With r2SCAN, we obtain for NbV5 (space group Cmmm) (-0.5% biaxial strain in the (001) plane) a longest distance from Nb to its first shell of neighbours of 3.081 Å and a strain normal to the (001) plane of 0.515 %.

Calculations on gallium niobate (space group C2/m) (ε_biax = +4.5% in the (001) plane) with r2SCAN yield a longest distance from Nb to its first shell of neighbours of 2.238 Å and a strain normal to the (001) plane of -2.870 %.

With r2SCAN, we obtain for Rh5Nb (space group Cmmm) a longest distance from Nb to its first shell of neighbours of 2.736 Å.

With r2SCAN+D3(BJ), we obtain for Sn2NbS6 (space group C2/m) (+1.5% [001] uniaxial strain) a longest distance from Nb to its first shell of neighbours of 2.500 Å and a mean transverse strain of -0.358 %.

With PBEsol, we obtain for Nb2MoIr3Co6 (space group Pmmm) (+2.4% biaxial strain in the (001) plane) a longest distance from Nb to its first shell of neighbours of 2.691 Å and a strain normal to the (001) plane of -2.183 %.

With r2SCAN, we obtain for NbPt3 (space group P21/m) (at 15 GPa) a longest distance from Nb to its first shell of neighbours of 2.806 Å and a change in volume of -4.741 %.

With r2SCAN, we obtain for VNb2TaO10 (space group Cm) (P = 8 GPa) a longest distance from Nb to its first shell of neighbours of 2.108 Å and a change in volume of -9.592 %.

With r2SCAN, we obtain for Mo6W2Nb3Ta (space group Immm) (P = 3 GPa) a longest distance from Nb to its first shell of neighbours of 2.785 Å and a change in volume of -1.165 %.

With r2SCAN, we obtain for CuIrRuNb (space group Pmmm) (ε_biax = -1.2% in the (001) plane) a longest distance from Nb to its first shell of neighbours of 2.805 Å and a strain normal to the (001) plane of 1.321 %.

With r2SCAN, we obtain for Nb5B6 (space group Cmmm) (-1% biaxial strain in the (001) plane) a longest distance from Nb to its first shell of neighbours of 2.552 Å and a strain normal to the (001) plane of 0.670 %.

Calculations on Al3Ru4Nb (space group Cmmm) (ε_biax = -0.8% in the (100) plane) with r2SCAN yield a longest distance from Nb to its first shell of neighbours of 3.035 Å and a strain normal to the (100) plane of 0.573 %.

With r2SCAN, we obtain for SnNb3C (space group Cmcm) a longest distance from Nb to its first shell of neighbours of 2.197 Å.